Computed values

Hf4NiGa (space group P4/mcc), (211) surface, no spin
functional: PBEsol
WF: 4.19 eV

tetragonal BaNi2As2, (001) surface, spin-paired calculation
functional: r2SCAN
WF: 1.18 eV

HfZrTc2 (space group Fm-3m), (310) surface
functional: r2SCAN+rVV10
WF: 3.84 eV

Ta4Ga2N (space group Pbam), (120) surface
functional: r2SCAN+rVV10
WF: 4.47 eV

naldrettite (Pd2Sb), (110) surface
functional: r2SCAN
WF: 4.55 eV

Sc3As2S (space group Immm), (103) surface
functional: r2SCAN
WF: 3.44 eV

Pr5Si4 (space group P4_12_12), (101) surface
functional: r2SCAN
WF: 3.57 eV

Ti3Cu (space group P4/mmm), (110) surface
functional: r2SCAN
WF: 4.02 eV

Pd2SnSb (space group P-6m2), (11-20) surface
functional: r2SCAN
WF: 4.62 eV

La2Al2Sn (space group P4/mbm), (100) surface
functional: r2SCAN
WF: 3.04 eV

Ti5VC4 (space group C2/m), (100) surface
functional: r2SCAN
WF: 3.49 eV

Sc2MgGe2 (space group P4/mbm), (211) surface
functional: r2SCAN
WF: 3.85 eV

TiNbAs (space group Pnma), (101) surface
functional: r2SCAN
WF: 4.05 eV

CeCuAsH (space group P4/nmm), (101) surface
functional: r2SCAN
WF: 4.02 eV

La2Cu2Ag (space group Cmmm), (010) surface
functional: r2SCAN
WF: 3.49 eV

Mn5Fe (space group P-3m1), (11-20) surface
functional: r2SCAN
WF: 4.44 eV

Nb2W3Mo4 (space group P-3m1), (10-10) surface
functional: r2SCAN
WF: 3.96 eV

Zr5Hg2In (space group I4/mmm), (100) surface
functional: r2SCAN
WF: 3.83 eV

MgZr3N4 (space group I4/mmm), (100) surface
functional: r2SCAN+rVV10
WF: 2.12 eV

LaPd5P2 (space group Immm), (103) surface
functional: r2SCAN
WF: 4.34 eV

PtAgBi2 (space group P-3m1), (10-10) surface
functional: r2SCAN+rVV10
WF: 4.25 eV

ThCu4Al8 (space group I4/mmm), (310) surface
functional: r2SCAN
WF: 4.18 eV

Pd13Ge2 (space group P-1), (023) surface
functional: RPBE
WF: 4.83 eV

Pt2ZnAl (space group Fm-3m), (331) surface
functional: r2SCAN
WF: 4.78 eV